Simulation summary

Fr₂LiCoF₆ (C2/m) by r2SCAN+U shifted to the HSE06 gap → direct optical absorption onset E_onset at 1 μm⁻¹ 4.75 eV, calculated E_onset − Eg 0.74 eV, direct optical absorption onset E_onset at 10 μm⁻¹ 5.14 eV, direct-transition absorption coefficient α(589 nm) 0.00 per μm, ideal solar conversion efficiency of a 0.5 micron thick PV cell without phonon-assisted absorption 0.0 %